We ran r²SCAN+rVV10 on Ga3Al3As5Sb in No. 6 and found that its computed largest energy gap near the Fermi level is 0.775 eV and its computed energy of the lowest unoccupied state relative to the highest occupied state is 0.775 eV.
When Pb_Sn (site 2 of 2) in SnF3 in No. 225 (1 in 8) is calculated with optB88-vdW, the energy of substitution is -0.28 eV.
We ran HISS+SOC on the (11-20) surface of CdZn3S2Te2 in P3m1 (4.1 Å film) and found that its computed bandgap energy is 3.61 eV.
When the (110) Ir2NiGe4 surface in No. 12 (10.1 Å film) is calculated with r2SCAN, the average nearest-neighbor distance is 2.359 Å, the slab thickness between the outermost nuclei is 9.066 Å and the minimum interatomic distance is 2.301 Å.
When Sn2Pt2S3Se5 in P3m1 is calculated with r²SCAN+rVV10, the computed energy of the lowest unoccupied state relative to the highest occupied state is 0.000 eV.
When V_Cu^× in Nb2CuC in No. 194 (32-atom cell, from the pure elements) is calculated with HSE06 (remark: doubtful: it includes the strain energy of another functional's geometry), the E_form is 1.34 eV.
When the (110) Cs2Ni3S4 surface in No. 69 (7.6 Å film) is calculated with PBEsol, the maximum atom-resolved spin moment is 0.464 Bohr magnetons.
We ran r2SCAN on V_S^× in Cu2HfSSe2 in No. 2 (24-atom cell, from the pure elements) and found that its E_form is 4.14 eV.
When the (110) MoRh surface in No. 123 (11.5 Å film) is calculated with r2SCAN, the work function φ is 4.47 eV.
When Tl substituting for Al in BaAl in R-3m (1 in 14) is calculated with r2SCAN, the length of lattice vector a is 4.598 Å, the lattice parameter c is 28.03 Å, the ⟨dNN⟩ (dopant site, 3-fold coordination) is 2.749 Å and the volume change per atom is 0.803 %.
When a (100) film of CaZn2GaSi (about 8 Å thick (on the ordered crystal's own axes), with Sr for the outermost Ca) is calculated with optB88-vdW (remark: doubtful), the near-Fermi-level density of states (DOS, window half-width ≈ 0.2 eV) is 0.298 states/eV per atom.
When YMn7O12 in No. 204 is calculated with PBEsol (remark: not the ground state), the near-Fermi-level density of states (DOS, window half-width ≈ 0.4 eV) is 0.518 states/eV per atom, the spin polarization around the Fermi energy is -28.61 % and the maximum atom-resolved spin moment is 3.397 Bohr magnetons.